Calculated properties

Zr₄Rh₂B₁₁ [R3̄m] by r²SCAN → atomic volume 10.0 A^3/atom
ScHf₉N₁₂ [C2/m] by r²SCAN → density 11.09 g/cc, ΔE vs. competing phases 18 meV atom⁻¹, E_coh per atom 7.31 eV per atom, density of states at the Fermi energy 0.19 per eV per atom
Bi2CdS4 [Fd-3m] by r2SCAN+rVV10 → magnetic moment 0.00 Bohr magnetons per atom
BiWSbO₆ [Pca2₁] by r²SCAN → G 46 GPa, Young's modulus (Y) 107 GPa
PdCr₂O₆ [Cmmm] by r²SCAN → atomic volume 9.8 A^3/atom
Mn₃Pd₅CuPb [C2/m] by r²SCAN → magnetic moment 0.00 Bohr magnetons per atom
V₃NiO [Cmcm] by r²SCAN → calculated band gap 0.00 eV
ScNi₅ [F4̄3m] by r2SCAN, from the Fermi surface → mean plasma energy ħω_p 3.24 eV
CaB₄O₇ [Pmn2₁] by G0W0 with the Bethe-Salpeter equation (from r2SCAN) → lowest zero-momentum exciton energy EX (G0W0/BSE) 9.74 eV, calculated Eb of the optical-gap exciton 1.29 eV
Tm₂O₂Se [P3̄m1], H interstitial (Hᵢ) by r2SCAN, against HSE06's band edges (remark: 4f levels left out) → defect donor level below the conduction band edge 2.01 eV, acceptor level above the VBM 1.08 eV, depth of the deepest CTL from the closest band edge 1.08 eV
K₂InIO₆ [Fm3̄m] by r²SCAN → formation energy per atom -1.26 eV per atom
brownmillerite Sr2In2O5 [Ima2] by r2SCAN (on a learned potential's structures, which DFT didn't relax again where its forces were small, with any size correction from that potential's own relaxations) → lowest energy barrier for long-range migration of interstitial Cu 0.45 eV
CaSb [P6₃/mmc] by r²SCAN → magnetic moment 0.00 Bohr magnetons per atom
Rh₂In₃(001) slab [I4/mmm] by r2SCAN+rVV10 → specific surface energy 1.00 J m-2
ordered MoTe₁.₅Se₀.₅ [R3m] by HSE → calculated band gap 0.58 eV
In₂AlN₃ [Cmc2₁] by r²SCAN → density 6.08 g/cc, ΔE vs. competing phases 12 meV atom⁻¹, E_coh per atom 4.39 eV per atom
Ac4TeS5 [Cc] by r2SCAN+rVV10 → G 28 GPa, Young's modulus (Y) 71 GPa
Mn₅AlB₆ [P2₁/m] by r²SCAN → G 176 GPa, Young's modulus (Y) 418 GPa
Be8Ge8BiP15 [P1] by r²SCAN → formation energy per atom -0.28 eV per atom
LaI₂Cl [I4/m] by r2SCAN+rVV10 → G 13 GPa, Young's modulus (Y) 33 GPa
NiMnAl4O9 [Cc] by r2SCAN+U → atomic volume 8.8 A^3/atom
cubic Cu₂Se by r²SCAN → density 7.11 g/cc, ΔE vs. competing phases 129 meV atom⁻¹, E_coh per atom 3.47 eV per atom, density of states at the Fermi energy 0.01 per eV per atom; vs measured: density = 6.8 g/cm³ (α); Cu2Se (phase not stated): cohesive energy = 3.34 eV per atom (heats of formation)
Al₇Sb₂Te₈ [P1] by HSE → calculated band gap 1.91 eV
Dy3Os [Pnma] by r²SCAN → atomic volume 26.3 A^3/atom
LuAsO₄ [Cmcm] by r²SCAN → density 6.23 g/cc, ΔE vs. competing phases 97 meV atom⁻¹, E_coh per atom 5.58 eV per atom
Gd₃Si₂O₆Cl₅ [C2/m] by HSE → calculated direct band gap 6.28 eV
Th₄Ru₃ [I4̄3d], He interstitial (Heᵢ) by r²SCAN → interstitial helium binding energy -1.99 eV, ΔV on adding one He atom 7.3 Å^3, change in total magnetic moment of the cell on adding one He atom 0.00 Bohr magnetons
Cu₂MgSn₃S₈ [R3̄m] by r2SCAN+rVV10 → formation energy per atom -0.68 eV per atom
Y2Te2Se [R-3m] by optB86b-vdW → magnetic moment 0.00 Bohr magnetons per atom
Ca₄IrPd [C2/c] by r²SCAN → density 4.66 g/cc, ΔE vs. competing phases 5 meV atom⁻¹, E_coh per atom 3.72 eV per atom, density of states at the Fermi energy 0.40 per eV per atom
calcium-ferrite-type CaCr₂O₄(100) slab by RPBE → DFT (RPBE) adsorption energy for O* 0.56 eV, CO adsorption energy (RPBE) -0.56 eV, relative adsorption energy Ead(O) − Ead(CO) at the RPBE level 1.12 eV
MgAu₂ [I4/mmm] by r²SCAN → atomic volume 17.6 A^3/atom